DFT results

crystal & symmetry & theory & result \\
\hline
Sc$_3$RhGa$_2$ & #123 & optB88-vdW & DOS within ~0.2 eV of E$_F$ 0.498 states/eV per atom \\
CdHe$_2$TiF$_6$ & #225 & LDA & computed band-gap energy 4.7 eV \\